Computed values

We ran MACE-MPA-0 (machine-learned potential) on a tetragonal Ir₃PtGa₄(110) slab (P4/mmm, tetragonal) (8.2 Å film) and found that its surface energy is 1.2 J/m2. When the (100) surface of RhPt2Cu8 (C2/m) (12.7 Å film) is calculated with hybrid DFT (HSE06) (remark: doubtful: it includes the strain energy of another functional's geometry), the surface energy is 1.9 J/m2. When a tetragonal Mg₄VO₅(001) slab (I4/m, tetragonal) (8.5 Å film) is calculated with rMS-RPBEl (remark: not the ground state; doubtful: it includes the strain energy of another functional's geometry), the surface energy is 0.8 J/m2. When the (11-20) surface of InSnSb (P3m1) (6.4 Å film) is calculated with DFT (r2SCAN), the surface energy is 0.4 J/m2. When a tetragonal Fe₈Sn(101) slab (I4/mmm, tetragonal) (12.9 Å film) is calculated with DFT (PBEsol), the surface energy is 3.0 J/m2. We ran hybrid DFT (HSE06) on a monoclinic Ba₂CaIn₂Sb₄(010) slab (C2/m, monoclinic) (5.1 Å film) (remark: doubtful: it includes the strain energy of another functional's geometry) and found that its surface energy is 0.5 J/m2. When a tetragonal Nb₄O₅(001) slab (P4₂/nmc, tetragonal) (4.8 Å film) is calculated with BLYP (remark: doubtful: it includes the strain energy of another functional's geometry), the surface energy is 1.7 J/m2. We ran DFT (PBEsol) on a tetragonal CsCo₂P₂(100) slab (I4/mmm, tetragonal) (7.3 Å film) and found that its surface energy is 1.1 J/m2. We ran hybrid DFT (HSE06) on the (100) surface of NbPd2 (I4/mmm) (6.7 Å film) (remark: doubtful: it includes the strain energy of another functional's geometry) and found that its surface energy is 2.5 J/m2. When a rhombohedral Ga₃AlAs₃Sb(11-20) slab (R3m, rhombohedral) (6.1 Å film) is calculated with DFT (r2SCAN), the surface energy is 0.7 J/m2. In experiments on GaAs (F-43m), the surface energy is 0.87 J/m² ((110) face, fracture energy, fracture experiments). When a SC16 GaAs(001) slab (6.9 Å film) is calculated with DFT (LDA) (remark: doubtful: it includes the strain energy of another functional's geometry), the surface energy is 0.5 J/m2. We ran PET-OMat-S (machine-learned potential) on the (100) surface of AuCu5 (Cmmm) (9.2 Å film) and found that its surface energy is 1.4 J/m2. We ran DFT (PBEsol) on the (100) surface of HfTiB4 (I-4m2) (8.0 Å film) and found that its surface energy is 4.0 J/m2. We ran DFT (r2SCAN) on the (110) surface of Ti2VSn (P4/mmm) (9.3 Å film) (remark: doubtful: it includes the strain energy of another functional's geometry) and found that its surface energy is 1.7 J/m2. When the (100) surface of Ru4NiSi5 (C2/m) (17.6 Å film) is calculated with DFT (PBEsol), the surface energy is 1.8 J/m2. When a hexagonal Fe₂Si(10-10) slab (P-62m, hexagonal) (22.2 Å film) is calculated with PET-OMat-S (machine-learned potential), the surface energy is 2.2 J/m2. When a monoclinic KGeF₃(100) slab (P2₁/m, monoclinic) (13.5 Å film) is calculated with DFT (LDA) (remark: doubtful: it includes the strain energy of another functional's geometry), the surface energy is 0.2 J/m2. We ran hybrid DFT (HSE06) on a tetragonal Pt₈In(100) slab (I4/mmm, tetragonal) (12.6 Å film) (remark: doubtful: it includes the strain energy of another functional's geometry) and found that its surface energy is 2.1 J/m2. We ran DFT (r2SCAN) on a tetragonal Ag₉Cu(101) slab (P4/m, tetragonal) (10.1 Å film) and found that its surface energy is 1.1 J/m2. We ran HISS on a cubic MgRuNiGa(110) slab (F-43m, cubic) (4.2 Å film) (remark: doubtful: it includes the strain energy of another functional's geometry) and found that its surface energy is 1.7 J/m2. We ran EAM (force field) on a trigonal Co₂Ni₂Cu(10-10) slab (P-3m1, trigonal) (4.3 Å film) and found that its surface energy is 2.2 J/m2. When a trigonal EuAl₂Ge₂(11-20) slab (P-3m1, trigonal) (4.2 Å film) is calculated with PET-OMat-S (machine-learned potential), the surface energy is 0.7 J/m2. When a tetragonal Sc₄GeS₃(100) slab (I4/mmm, tetragonal) (13.1 Å film) is calculated with DFT (r2SCAN), the surface energy is 0.7 J/m2. We ran DFT (LDA) on a tetragonal CsRbH₂Cl₄(100) slab (I422, tetragonal) (7.2 Å film) (remark: doubtful: it includes the strain energy of another functional's geometry) and found that its surface energy is 0.2 J/m2. We ran r²SCAN+D4 on a tetragonal Ba₂Sr₂P₂O(100) slab (I4/mmm, tetragonal) (12.1 Å film) and found that its surface energy is 0.9 J/m2. When the (110) surface of tetrataenite (FeNi) (8.7 Å film) is calculated with mBEEF (remark: doubtful: it includes the strain energy of another functional's geometry), the surface energy is 2.4 J/m2. We ran DFT (LDA) on a tetragonal Cu₄As(110) slab (I4/m, tetragonal) (8.2 Å film) (remark: doubtful: it includes the strain energy of another functional's geometry) and found that its surface energy is 0.5 J/m2. We ran PBEsol+U on an orthorhombic Cu₂GeS₂Te(100) slab (Imm2, orthorhombic) (7.8 Å film) (remark: doubtful: it includes the strain energy of another functional's geometry) and found that its surface energy is 0.4 J/m2. When an orthorhombic Ta₅Ru₆Pt(001) slab (Immm, orthorhombic) (12.7 Å film) is calculated with DFT (r2SCAN), the surface energy is 2.9 J/m2. We ran vdW-DF2 on a trigonal Hf₃ZrC₂Sn₂(11-20) slab (P3m1, trigonal) (8.3 Å film) (remark: doubtful: it includes the strain energy of another functional's geometry) and found that its surface energy is 1.6 J/m2. When a monoclinic Y₃RhNi(010) slab (P2₁/m, monoclinic) (11.8 Å film) is calculated with DFT (r2SCAN), the surface energy is 1.2 J/m2. We ran DFT (PBEsol) on a monoclinic NdSBr(010) slab (P2₁/c, monoclinic) (7.0 Å film) and found that its surface energy is 0.8 J/m2.